DFT results

normal Si–Si bond in the vicinity of the Si0.75Ge0.25(001)/SiO2 interface (Si0.75Ge0.25 at the in-plane lattice constant of Si), 1.6 Å into the Si0.75Ge0.25 from interface 1, total charge 0, reaction: Si-Si + HCl → Si-Cl + H-Si | HISS (remark: one path at one site in one model; more than one step, with one saddle converged; not checked against measurements) | energy of the transition state relative to the neutral site alone and HCl in the gas 2.34 eV
O vacancy near the interface of HfO2/SiO2 on the Si(001) substrate, 0.3 Å into the Si from interface 1, the upper (001) face of Si against SiO2, total charge 0, reaction: among the atoms of Si-Si + HCl, a step that breaks Si-Si, Hf-Cl and O-H and forms Si-H, Si-Cl and Si-H | HISS (remark: one path at one site in one model; a more direct path may be much lower; an end point may not be fully relaxed; more than one step, with one saddle converged; not checked against measurements) | energy of the transition state relative to the neutral site alone and HCl in the gas 1.16 eV